Within GGA-PBEsol, a sheet of TaMoS2Se2 (+2% biaxial strain in its plane) is found to have a mean nearest-neighbour distance of 2.463 Å, a vertical height h between the lowest and highest atoms of 3.252 Å, a shortest Ta nearest-neighbour distance of 2.450 Å and a first-shell Ta bond distance (max.) of 2.602 Å. A sheet of Ta1 Te4 W1 (under an in-plane biaxial strain of +1.5%) was studied in GGA-PBE, where its mean nearest-neighbour distance equals 2.765 Å, its vertical height h between the lowest and highest atoms equals 3.749 Å, its shortest Ta nearest-neighbour distance equals 2.798 Å and its first-shell Ta bond distance (max.) equals 2.839 Å. Within GGA-PBE, CoNiO2 (space group P2/m) (-3% biaxial strain in the (010) plane, other dimensions held) is found to have a mean nearest-neighbour distance of 2.063 Å, a shortest Co nearest-neighbour distance of 2.063 Å and a first-shell Co bond distance (max.) of 2.063 Å. Within GGA-PBEsol, Cs2AgSbCl6 double perovskite (sheared by +1.8% between the [110] and [001] axes) is found to have a mean nearest-neighbour distance of 2.854 Å, a shortest Sb nearest-neighbour distance of 2.639 Å and a first-shell Sb bond distance (max.) of 2.639 Å. cubic Ag2O (uniaxial strain ∥ [110]: +1.5%, transverse dimensions constant) was studied in GGA-PBEsol, where its mean nearest-neighbour distance equals 2.047 Å, its shortest O nearest-neighbour distance equals 2.046 Å and its first-shell O bond distance (max.) equals 2.048 Å. Within GGA-PBE, L21 AuAgZn2 (using the AuCuZn2 cell parameters) is found to have a mean nearest-neighbour distance of 2.669 Å and an average nearest-neighbor distance at the 8-coordinate Ag site of 2.669 Å. S3 Se1 Sn1 V1 (space group P21/m, no. 11) (uniaxial strain ∥ [001]: +1.5%, transverse dimensions constant) was studied in PBE+D3(BJ), where its mean nearest-neighbour distance equals 2.438 Å, its shortest Sn nearest-neighbour distance equals 2.544 Å and its first-shell Sn bond distance (max.) equals 2.717 Å. A sheet of WNbTe4 (+2% biaxial strain in its plane) was studied in GGA-PBEsol, where its mean nearest-neighbour distance equals 2.737 Å, its vertical height h between the lowest and highest atoms equals 3.770 Å, its shortest Te nearest-neighbour distance equals 2.715 Å and its first-shell Te bond distance (max.) equals 2.813 Å.